First-principles data

At the r2SCAN meta-GGA level, HfMn4Sn [F-43m] shows a real part of the dielectric constant at a wavelength of 633 nm of 0.26 and an imaginary dielectric function ε_2(633 nm) of 27. According to r2SCAN meta-GGA, Al1 C2 Nb4 S1 [P6̄m2] has a ΔE_f of -0.75 eV/atom. According to r2SCAN meta-GGA, Y2Ti2GeSi [P4mm] has a bulk modulus of 92 GPa. At the r2SCAN meta-GGA level, Ga3 Mn6 V1 [P2₁/m] shows an average Bader volume of V of 12.2 Å³, an average Bader volume of Mn of 13.6 Å³ and an average Bader volume of Ga of 16.8 Å³. At the r2SCAN meta-GGA level, In [R3̄m] (remark: elastically unstable) shows a single-crystal elastic constant C11 of 43.8 GPa, a single-crystal elastic constant C12 of 43.0 GPa, a single-crystal elastic constant C13 of 36.4 GPa, a single-crystal elastic constant C33 of 50.4 GPa, a single-crystal elastic constant C44 of -2.4 GPa and a single-crystal elastic constant C14 of 1.8 GPa. At the r2SCAN meta-GGA level, As1 Cu2 Se2 Te1 [Cmc2₁] shows an interband contribution to ε_2 at 0.5 eV of 21, an interband contribution to ε_2 at 0.75 eV of 9.5, an interband contribution to ε_2 at 1 eV of 8.5, an interband contribution to ε_2 at 1.25 eV of 6.7, an interband contribution to ε_2 at 1.5 eV of 7.1 and an interband contribution to ε_2 at 2 eV of 9.2. At the r2SCAN meta-GGA level, Cs2 O8 S2 [P2₁/c] shows an energy above the hull (EAH) of 66 meV per atom, an atomisation energy per atom of 4.09 eV/atom and a ρ of 3.45 g cm⁻³. Experimentally, it has a density of 3.47 g/cm³ (monoclinic). At the r2SCAN meta-GGA level, Co1 Ir1 Rh1 Ti1 [Pmmm] shows a Fermi-level DOS including spin-orbit effects of 0.66 per eV per atom and an atomization energy per atom with SOC of 5.80 eV/atom.